When ZnSn₃O₄ (Pmm2) is calculated with r²SCAN+D3(BJ)-ATM, the hole mass (harmonic mean over directions) is 0.556 m_e.

We ran PBE on SnZrSrBaO₆ (Pmmm) (remark: doubtful) and found that its hole mass (harmonic mean over directions) is 1.185 m_e.

We ran r2SCAN on B2PN (Cm) and found that its hole mass (harmonic mean over directions) is 0.466 m_e.

We ran PBE on SnGe₃Se₂Te₂ (Pm) (remark: doubtful) and found that its hole mass (harmonic mean over directions) is 0.250 m_e.

We ran TPSS on Al₂In₄P₃As₃ (Cm) and found that its hole mass (harmonic mean over directions) is 0.142 m_e.

We ran PBE on Ga₅PAs₄ (R3m) and found that its hole mass (harmonic mean over directions) is 0.065 m_e, its shear modulus (Hill average) is 42.47 GPa, its Young's modulus (Hill average) is 104.2 GPa, its elastic constant C11 is 127.0 GPa and its elastic constant C12 is 35.65 GPa.

We ran LDA on an ultrathin sheet of r-BN (R3m) (2L) and found that its hole mass (harmonic mean over directions) is 1.331 m_e.

We ran SCAN on PbSiN2 (P3m1) and found that its hole mass (harmonic mean over directions) is 0.418 m_e.

When an ultrathin sheet of CdCl₂ (P-4m2) (5L) is calculated with r²SCAN+rVV10, the hole mass (harmonic mean over directions) is 1.095 m_e.

When SnTiSi₂O₈ (P3) is calculated with PBE, the hole mass (harmonic mean over directions) is 1.518 m_e and the highest zone-centre vibration of the computed cell is 1136 cm⁻¹.

We ran RPBE on GaAlO3 (R32) (remark: doubtful) and found that its hole mass (harmonic mean over directions) is 1.657 m_e.

When ZnK₃Cs₃Se₄ (P6₃mc) is calculated with PBE (remark: doubtful), the hole mass (harmonic mean over directions) is 1.381 m_e.

We ran revPBE on CsRbNaScF6 (F-43m) (remark: doubtful) and found that its hole mass (harmonic mean over directions) is 5.898 m_e.

When Nb₃TaLi₂Na₂O₁₂ (R3) is calculated with PBE, the hole mass (harmonic mean over directions) is 2.442 m_e.

When Ti₂HfSrBa₂O₉ (P3m1) is calculated with PBE (remark: doubtful), the hole mass (harmonic mean over directions) is 1.249 m_e.

When Li8H6O6BrCl (Pm) is calculated with PBEsol (remark: doubtful), the hole mass (harmonic mean over directions) is 3.485 m_e.

We ran LAK on PbSb₂O₃S₃ (Cm) and found that its hole mass (harmonic mean over directions) is 1.354 m_e.

We ran GLLB-SC on CdZn₂Mg₃Te₆ (P31m) and found that its hole mass (harmonic mean over directions) is 0.347 m_e.

We ran LDA on TaScO₄ (Cmc2₁) (remark: doubtful) and found that its hole mass (harmonic mean over directions) is 1.481 m_e.

We ran PBE on In₃AlO₆ (R3) (remark: doubtful) and found that its hole mass (harmonic mean over directions) is 2.916 m_e.

When SnPb₄SeTe₃S (Imm2) is calculated with PBE (remark: doubtful), the hole mass (harmonic mean over directions) is 0.122 m_e.

When Mo3SSe5 (Cm) is calculated with PBE+D3(BJ), the hole mass (harmonic mean over directions) is 0.864 m_e.

We ran GLLB-SC on WSeTe (Pnnm) and found that its hole mass (harmonic mean over directions) is 0.515 m_e.

When GeSiO₄ (C2) is calculated with r2SCAN (remark: doubtful), the hole mass (harmonic mean over directions) is 2.994 m_e.